DFT results

Ge(100)-(2×1), with one H on each dimer atom, reaction Ge-H* + SiH2Cl2 → Ge-SiH2Cl* + HCl (ligand exchange on a hydrogen-ended surface), 1.28 nm² cell / transition-state theory on rev-vdW-DF2//r2SCAN+rVV10 (remark: not checked against measurements) / log10 r (r in s⁻¹ per free site), from the gas phase at 1 Torr and 100 °C -15.2 / log10 r (r in s⁻¹ per free site), from the gas phase at 1 Torr and 200 °C -11.6 / log10 r (r in s⁻¹ per free site), from the gas phase at 1 Torr and 300 °C -9.1 / log10 r (r in s⁻¹ per free site), from the gas phase at 1 Torr and 400 °C -7.4 / lg(k/s⁻¹), adsorbed state → TS, at 100 °C -7.0 / lg(k/s⁻¹), adsorbed state → TS, at 200 °C -2.8
Si(110), with one F on each top Si atom, etch step Cl2(g) → Cl (on a further Si and its neighbour Si) + Cl (on the site's own Si), with the surface's Si-Si parted (the first reaction of Cl2 near the Si-Si chain bond of (*Si)(*SiF)2SiF), 1.25 nm² cell / transition-state theory on rev-vdW-DF2//r2SCAN+rVV10 (remark: r2SCAN+rVV10 missed its lab check on barriers; a higher saddle may lie on the way; another bond may react more easily) / log₁₀ of the barrier-crossing rate (s⁻¹ per free site) from the gas phase at 25 °C and 1 Torr -6.7 / log₁₀ of the barrier-crossing rate (s⁻¹ per free site) from the gas phase at 250 °C and 1 Torr -3.0 / log₁₀ of the barrier-crossing rate (s⁻¹ per free site) from the gas phase at 600 °C and 1 Torr -0.8 / log₁₀[k(25 °C)/s⁻¹] for reaction from the adsorbed complex -0.4 / log₁₀[k(250 °C)/s⁻¹] for reaction from the adsorbed complex 4.7
amorphous SiO2 with 4.1 OH per nm², reaction O-H* + SiMe4 → O-SiMe3* + CH4 (first ligand exchange), 1.45 nm² cell / transition-state theory on RPBE//r2SCAN+rVV10 (remark: r2SCAN+rVV10 missed its lab check on barriers; one patch of a glass that a learned potential made; the reference surface relaxed to a lower form) / log10 of the barrier-crossing rate in s⁻¹ per vacant site from the gas phase at 100 °C and 1 Torr -24.1 / log10 of the barrier-crossing rate in s⁻¹ per vacant site from the gas phase at 200 °C and 1 Torr -18.7 / log10 of the barrier-crossing rate in s⁻¹ per vacant site from the gas phase at 300 °C and 1 Torr -15.1 / log10 of the barrier-crossing rate in s⁻¹ per vacant site from the gas phase at 400 °C and 1 Torr -12.5
β-Si3N4(0001) with 6.0 NH2 and 6.0 NH per nm², reaction N-Zr(NEtMe)3* + NH3 → N-Zr(NH2)(NEtMe)2* + HNEtMe (co-reactant's ligand exchange; following N-H* + Zr(NEtMe)4 → N-Zr(NEtMe)3* + HNEtMe; the grafted Zr is bonded to one NH and one NH2 of the surface), 1.50 nm² cell / transition-state theory on r2SCAN+rVV10 (remark: this method missed its lab check on barriers) / log10 r (r in s⁻¹ per free site), from the gas phase at 1 Torr and 100 °C 0.0 / log10 r (r in s⁻¹ per free site), from the gas phase at 1 Torr and 200 °C 0.5 / log10 r (r in s⁻¹ per free site), from the gas phase at 1 Torr and 300 °C 0.9 / log10 r (r in s⁻¹ per free site), from the gas phase at 1 Torr and 400 °C 1.2 / lg(k/s⁻¹), adsorbed state → TS, at 100 °C 2.1 / lg(k/s⁻¹), adsorbed state → TS, at 200 °C 4.4